Within rev-vdW-DF2, CH2OH adsorbed on the Mo(110) surface is found to have a shortest bond from adsorbate C to surface Mo of 2.26 Å, a shortest bond from adsorbate O to surface Mo of 2.24 Å, a longest C-H bond length within the adsorbate of 1.13 Å, a C-O bond length within the adsorbate of 1.50 Å and a O-H bond length within the adsorbate of 0.98 Å.